Computed values

monoclinic LiSrSbS₃ (space group P2₁/c, #14), Co incorporated on the Li sublattice, substituted fraction x = 1/4 | AM05 (remark: doubtful: it includes the strain energy of another functional's geometry) | substitution energy: 3.06 eV
Au3CuSn4 (space group C2/m) | DFT-LDA | density of states within about 0.2 eV of the Fermi level: 0.327 states/eV per atom
rhombohedral intermetallic FeCo₆ (space group R3̄m, #166) | MEAM (force field) | elastic constant C44: 82.65 GPa | Poisson's ratio (Hill average): 0.310 | longitudinal speed of sound in a polycrystal: 6.066 km/s | transverse speed of sound in a polycrystal: 3.182 km/s | elastic Debye temperature: 473.6 K
trigonal InBAs₂ (space group P3m1, #156), neutral O interstitial defect, 36 atoms/cell | DFT (PBEsol) | largest shift of a host atom: 0.219 Å
(100) orthorhombic Cd₅S₄Se surface (space group Imm2, #44), thickness t = 6.2 Å | DFT (PBEsol) | surface energy: 0.44 J/m2
(010) monoclinic zirconium titanium vanadium carbide Zr₃Ti₂VC₆ surface (space group C2/m, #12), thickness t = 14.3 Å | DFT (r2SCAN) (remark: doubtful: it includes the strain energy of another functional's geometry) | surface energy: 3.29 J/m2
hexagonal Tl₃ClBr₂ (space group P6̄m2, #187), neutral Tl interstitial, -2.4% biaxial epitaxial strain on (0001) (ordered-phase indexing), 24-atom simulation cell | DFT (PBE) | largest shift of a host atom: 0.862 Å
HgZnSSe (space group P3m1) | hybrid DFT (HSE06) | computed widest gap near the Fermi level: 0.830 eV | computed gap between filled and empty levels: 0.830 eV
D023 HfAl₃ (space group I4/mmm, #139), Nb incorporated on the Hf sublattice, dopant: Nb, 25% | MS2 | density of states within about 0.4 eV of the Fermi level: 0.313 states/eV per atom
Zr2GeSiO8 (space group Pm) | rigid-ion Morse (force field) | volume: 10.8 Å³/atom
pyrite-type HAlO₂, N incorporated on the O sublattice, substituted fraction x = 1/16 | r2SCAN+rVV10 | net spin moment of the cell: 1 μB | largest spin moment on one atom: 0.381 μB
FeMoAs2 (space group Pmn21) | PET-OMat-S (machine-learned potential) | formation energy: -0.15 eV/atom
beta-NaFeO2-type LiGaS₂, neutral antisite Li on the S sublattice (site 1 of 2), vs. pure elements, 32 atoms/cell | SevenNet-0 (machine-learned potential) | formation energy: 1.30 eV
trigonal MgGeNSb (space group P3m1, #156) | DFT (r2SCAN) | density of states within about 0.4 eV of the Fermi level: 0.050 states/eV per atom
(110) zinc-blende CdSe surface, thickness t = 8.8 Å | WC (remark: doubtful: it includes the strain energy of another functional's geometry) | surface energy: 0.38 J/m2
tetragonal copper tin sulfide CuSnS₂ (space group P4mm, #99), isolated sheet, 1L | rev-vdW-DF2 (remark: doubtful) | work function: 5.43 eV
monoclinic Ga₅As₄Sb (space group Cm, #8), neutral Ga vacancy (site 1 of 5), 30 atoms/cell | PBEsol+D3 (remark: doubtful: the moment doesn't fit the electron count, so bands are partly filled on this k-mesh) | net spin moment of the cell: 0.555 μB | largest spin moment on one atom: 0.059 μB
monoclinic scandium aluminum nitride Sc₅AlN₆ (space group C2/m, #12) | DFT (r2SCAN) | computed smallest direct gap: 0.809 eV
(010) monoclinic tantalum vanadium oxide TaVO₅ surface (space group P2₁/m, #11), thickness t = 7.5 Å | DFT (PBE) | electron affinity: 4.98 eV
(100) orthorhombic Ga₂AlAsSb₂ surface (space group Imm2, #44), thickness t = 8.6 Å | DFT (PBE) | ionization energy: 4.67 eV
monoclinic titanium chloride TiCl₄ (space group P2/c, #13) | PBE+D3(BJ) | lattice constant a: 6.110 Å | lattice constant b: 7.215 Å | lattice constant c: 5.912 Å | density: 2.540 g/cm³ | mean distance to the nearest neighbour: 2.256 Å | β of the conventional cell: 107.9 °; vs expt.: TiCl4 (monoclinic, P21/c): density = 2.11 g/cm³ (X-ray diffraction)
rhombohedral bismuth iron aluminum oxide Bi₂FeAlO₆ (space group R3, #146), Ge incorporated on the Bi sublattice (site 2 of 2), substituted fraction x = 1/8 | DFT (PBEsol) (remark: not the ground state) | net spin moment of the cell: 19 μB | largest spin moment on one atom: 3.928 μB
(110) tetragonal intermetallic NiAgCu₂ surface (space group P4mm, #99), thickness t = 3.8 Å | DFT (r2SCAN) | density of states within about 0.2 eV of the Fermi level: 0.867 states/eV per atom
magnesium zinc oxide Mg₄ZnO₅, (100)-oriented film, slab thickness ca. 9 Å, Miller indices {211} in the underlying cubic lattice, Cd substitution at the outermost Mg positions | DFT (PBEsol) | mean distance to the nearest neighbour: 2.049 Å | height between the outermost atoms: 8.095 Å | distance from a replaced site to the nearest atom of the rest of the film: 2.183 Å
Fe (space group I4/mmm), Ru substituting for Fe, 1 in 32 | DFT (PBE) | lattice constant a: 2.431 Å | lattice constant c: 3.690 Å | mean distance from the doped site to its 12 nearest neighbours: 2.524 Å | change in volume per atom: 1.190 %
rhombohedral KAg₃H₂N₂ (space group R3m, #160) | DFT (PBE) | formation energy: 0.62 eV/atom
(112̄0) trigonal copper indium telluride CuInTe₂ surface (space group P3m1, #156), thickness t = 6.6 Å | hybrid DFT (HSE06) | electron affinity: 4.21 eV
(112̄0) rhombohedral Ti₂Pt₂GeSi surface (space group R3m, #160), thickness t = 10.4 Å | DFT (PBEsol) | electron affinity: 4.18 eV
monoclinic GeSi₃O₈ (space group P2/m, #10), neutral O vacancy (site 4 of 4), vs. pure elements, 48 atoms/cell | DFT-LDA (remark: doubtful: it includes the strain energy of another functional's geometry) | formation energy: 7.15 eV
monoclinic cadmium mercury zinc telluride Cd₃HgZnTe₅ (space group Cm, #8), Sb incorporated on the Cd sublattice (site 3 of 3), substituted fraction x = 1/9 | DFT (PBEsol) | lattice constant a: 15.09 Å | lattice constant b: 4.552 Å | lattice constant c: 11.12 Å | mean distance from the doped site to its 4 nearest neighbours: 3.003 Å | change in volume per atom: 1.979 %
orthorhombic niobium molybdenum silicide Nb₂MoSi₆ (space group C222, #21), neutral Mo vacancy, 36 atoms/cell | DFT (PBEsol) | density of states within about 0.4 eV of the Fermi level: 0.334 states/eV per atom
rhombohedral indium gallium aluminum oxide InGaAl₂O₆ (space group R3, #146) | MACE-MPA-0 (machine-learned potential) | volume: 10.1 Å³/atom